Simulation summary

With DFT-HSE06, we obtain for Ir_{Al} in ordered Ga0.75Al0.25P (P-43m) (chemically ordered alloy) a nearest-neighbour Ir–P distance, charge state -2 of 2.28 Å and a displacement of Ir from the lattice site in charge state -2 of 0.18 Å.